- monoclinic PtTiSe₄ in P2/m: HSE06+D3 formation energy per atom -0.8 eV/atom
- hexagonal MoAl₅ in P6₃22: PBE formation energy per atom -0.2 eV/atom